Calculated properties

At the r²SCAN level, orthorhombic lanthanum scandate shows a static dielectric constant κ of 30.0. Experimentally, LaScO3 (Pnma) has a static permittivity of 30 (298 K).